At the r²SCAN level, BaIr2Si2 (space group I4/mmm) shows an enthalpy of formation of -0.90 eV atom⁻¹. At the HSE level, tin(II) sulfide (SnS) (space group P2$_1$3) shows a calculated minimum vertical gap between the valence and conduction bands of 2.28 eV. In experiments on SnS (orthorhombic, Pnma), the smallest direct gap is 1.3 eV (approximate). According to r²SCAN, TiSnO$_3$ (space group R-3c) has a calculated minimum vertical gap between the valence and conduction bands of 0.91 eV. According to r²SCAN, rhenium disilicide (ReSi$_2$) (space group P4/mmm) has a ρ of 8.91 g/cm^3, a cohesive energy (E$_{coh}$) of 5.71 eV atom⁻¹ and an electronic density of states at the Fermi level N(E$_F$) of 0.504 per eV per atom. Experimentally, ReSi2 (phase not stated) has a density of 10.8 g/cm³ (295 K). According to r²SCAN, HgSnF$_6$ (space group R-3) has a ρ of 5.91 g/cm^3, a decomposition energy (negative if stable) of -32 meV/atom and a cohesive energy (E$_{coh}$) of 3.42 eV atom⁻¹. At the r2SCAN+rVV10 level, a (101)-oriented surface of BaIn$_2$SiTe$_6$ (space group I422) shows a surface energy σ of 0.35 J/m2. At the DFT code (rVV10) level, Hf in siliceous CHA zeolite containing 0 Ge shows a BE of H$_2$O of 87.2 kJ mol⁻¹, a BE of CH$_3$CN of 112 kJ mol⁻¹, a ρ of 1.75 g/cm^3 and a maximum free sphere diameter D$_f$ of 3.5 Å. At the r2SCAN+rVV10 level, a (101)-oriented surface of ThCoSi (space group I4$_1$md) shows a surface energy σ of 1.87 J/m2.